Within DFT (PBEsol), Pt2CuGa [I4/mmm] is found to have a volume of 14 Å³/atom.
Within DFT-LDA, Cd2BeSTe2 [Cm] is found to have a volume of 25 Å³/atom.
CdAuNiSr [R3m] (+4.5% biaxial strain in the (11-20) plane) was studied in HISS, where its volume equals 25 Å³/atom.
Within PET-OMat-S+D3(BJ) (machine-learned potential), TiZrHfBa3O9 [P3m1] (+1% biaxial strain in the (0001) plane) is found to have a volume of 14 Å³/atom.
NiNb3 [Pm-3n] was studied in r2SCAN meta-GGA, where its volume equals 16 Å³/atom.
ZnAgAuZr [Imm2] was studied in PET-OMat-S (machine-learned potential), where its volume equals 18 Å³/atom.
Pd2Sc [Fddd] was studied in r2SCAN meta-GGA, where its volume equals 17 Å³/atom.
Within HSE06 hybrid DFT, ordered BaSe0.5Te0.5 [R-3m] is found to have a volume of 40 Å³/atom.
Within HSE06+D3(BJ), GaIn3Se2S2 [R3m] (at 6 GPa) is found to have a volume of 23 Å³/atom.
In4BN4Sb [R3m] (at 3 GPa) was studied in optPBE-vdW, where its volume equals 17 Å³/atom.
Au4Pt [I4/m] (+0.75% biaxial strain in the (100) plane) was studied in EAM (force field), where its volume equals 17 Å³/atom.
Within DFT-LDA, ZnBeSeTe [P3m1] (at 1 GPa) is found to have a volume of 21 Å³/atom.